Calculated properties

| Formula | Case | Functional | Remark | Result |
|---|---|---|---|---|
| t-ZrO2 (112) slab in vacuum (P42/nmc, 8 cation layers) | indexed on a 3.6 × 3.6 × 5.2 Å cell, with 1 HF taken up on each face per 37 Å² cell | r2SCAN+rVV10 | not checked against measurements; it may have no barrier to the lower form; sensitive to the arrangement of H; only metastable | magnitude of the vacuum-level step across the film 0.00 eV; Δ(E_vac − E_VBM) relative to the bare film (bulk VBM, mean of the two faces) 2.39 eV |
| t-HfO2 (100) slab in vacuum (P42/nmc, 8 cation layers) | indexed on a 3.6 × 3.6 × 5.2 Å cell, with 1 HF taken up on each face per 37 Å² cell | r2SCAN+rVV10 | not checked against measurements; it may have no barrier to the lower form; sensitive to the arrangement of H; only metastable | magnitude of the vacuum-level step across the film 0.01 eV |
| polar o-phase (Pca21) Hf0.5Zr0.5O2 (110) film with 8 layers of metal ions and vacuum on both sides | polar axis c, Hf and Zr in alternate planes, with 1 H2O taken up on each face per 37 Å² cell | PBEsol on r2SCAN+rVV10 geometries | not checked against measurements; sensitive to the arrangement of H | magnitude of the vacuum-level step across the film 0.00 eV |